Formula; Functional; Remark; Grain boundary energy [J/m²]; Excess volume per area [Å]
the (30-31)[1-210] symmetric tilt grain boundary in hcp Ti; r²SCAN; "this method missed its lab check; r2SCAN puts another bulk phase lower; may depend on the cell's size"; 0.610; 0.16